Calculated properties

Compound & Space group & System & Method & Remark & Result \\
\hline
trigonal HfSTe & P3m1, no. 156 & freestanding sheet, 4 layers & DFT-PBE & - & D(E) averaged from about 0.2 eV below to about 0.2 eV above EF 0.208 states/eV per atom \\
TiW4 & R-3m & (0001) surface, 9.2 Å film & DFT-PBE & - & D(E) averaged from about 0.2 eV below to about 0.2 eV above EF 0.805 states/eV per atom \\
ThFe2CSi & Cmcm & - & DFT-PBEsol & - & D(E) averaged from about 0.2 eV below to about 0.2 eV above EF 0.610 states/eV per atom \\
monoclinic GePt3 & C2/m, no. 12 & (0 1 0) surface plane, 7.8 Å film & DFT-PBEsol & - & D(E) averaged from about 0.2 eV below to about 0.2 eV above EF 0.677 states/eV per atom \\
tetragonal NiP2Zr & P4/nmm, no. 129 & (1 0 0) surface plane, 5.4 Å film & AM05 & - & D(E) averaged from about 0.2 eV below to about 0.2 eV above EF 0.649 states/eV per atom \\
FeB-type titanium monosilicide & Pnma, no. 62 & (0 0 1) surface plane, 10.0 Å film & DFT-PBE & - & D(E) averaged from about 0.2 eV below to about 0.2 eV above EF 0.872 states/eV per atom \\
TaSiC2 & - & (11-20) film, about 10 Å thick (on the ordered crystal's own axes), with Hf for the outermost Ta & r²SCAN+SOC & - & D(E) averaged from about 0.2 eV below to about 0.2 eV above EF 0.269 states/eV per atom \\
hexagonal hafnium(III) nitride & P63mc, no. 186 & (11-20) surface plane, 8.6 Å film & DFT-PBE & - & D(E) averaged from about 0.2 eV below to about 0.2 eV above EF 0.351 states/eV per atom \\
Heusler Co2MnTi & Fm-3m, no. 225 & (1 1 0) surface plane, 8.3 Å film & PW91 & doubtful & D(E) averaged from about 0.2 eV below to about 0.2 eV above EF 0.773 states/eV per atom; spin polarization near the Fermi level -6.31 %; maximum atom-resolved spin moment 3.351 μB \\
Ni2SiGe & Pmc21 & - & DFT-PBEsol & - & D(E) averaged from about 0.2 eV below to about 0.2 eV above EF 0.258 states/eV per atom \\
ZrVSe2Te2 & Pm & sheet, 1 layer & DFT (LDA) & - & D(E) averaged from about 0.2 eV below to about 0.2 eV above EF 0.596 states/eV per atom; spin polarization near the Fermi level 67.41 %; maximum atom-resolved spin moment 1.629 μB \\
CuO & P42/mmc & - & DFT-PBEsol & - & D(E) averaged from about 0.2 eV below to about 0.2 eV above EF 0.552 states/eV per atom; Fermi velocity averaged over the Fermi surface 3.015 10⁵ m/s \\